DFT results

cubic Si (Fd-3m, #227), (110) equi-biaxial tensile straining with free Poisson relaxation perpendicular to the plane | DFT (r2SCAN) | strain normal to the plane (at 0.8% biaxial strain) -0.4 % | strain normal to the plane (at 2% biaxial strain) -0.9 % | strain normal to the plane (at 4% biaxial strain) -1.5 % | strain normal to the plane (at 6% biaxial strain) -2.0 % | strain normal to the plane (at 8% biaxial strain) -2.4 % | strain normal to the plane (at 10% biaxial strain) -2.7 %
AlN (P63mc), ordered alloy with Ga on 1 of 8 Al sites, wurtzite structure, neutral Al7GaN8 cell of symmetry P3m1, in shear on (10-10) along [-12-10], other stresses relaxed | DFT (r2SCAN) | strain normal to the plane (at 21% shear strain) 2.8 % | strain normal to the plane (at 24.5% shear strain) 3.4 % | strain normal to the plane (at 26.2% shear strain) 3.6 % | strain normal to the plane (at 28% shear strain) 3.9 %